First-principles data

Q: What does r²SCAN+rVV10 give for a neutral Mo-on-Se antisite defect (site 4 of 4) in TaNb2MoSe8 (Pmm2) (24-atom supercell)?
A: The avg. 1NN radial relaxation around the defect (+ outward, − inward) is -0.144 Å and the maximum host-atom displacement is 0.177 Å.

Q: What does HSE06+D3(BJ) give for a neutral vacant Al site (site 1 of 2) in AlGaN2 (P3m1) (32-atom supercell) (remark: doubtful)?
A: The theoretical largest spacing between adjacent energy levels near the Fermi level is 1.329 eV.

Q: What does PET-MAD-S 1.6 (machine-learned potential) give for the (0001) face of CaMg3 (P6_3/mmc) (10.6 Å slab)?
A: The E_surf is 0.64 J/m2.

Q: What does r2SCAN give for Ni4Au (C2/m)?
A: The bulk modulus K is 193 GPa.